Calculated properties

r2SCAN+rVV10 run on TlSe-type thallium indium disulfide finished: B_0 = 35 GPa
r2SCAN run on CsNiO2 [C2/m] finished: B_0 = 36 GPa
r2SCAN+U run on Mg2VO3 [P-3m1] finished: B_0 = 172 GPa
r2SCAN run on ScFe2Si2 [Pbcm, no. 57] finished: B_0 = 147 GPa